First-principles data

r²SCAN gives the hydrogen–tantalum complex (H_i–Ta_Hf) in monoclinic HfO2 (P21/c) (in its lowest form at each charge) (remark: not checked against measurements) a transition level above valence band (0/-1) of 4.25 eV, a pressure coefficient of the transition level's height above the valence band (0/-1) of 23 meV/GPa and a pressure coefficient of the transition level's depth below the conduction band (0/-1) of -17 meV/GPa.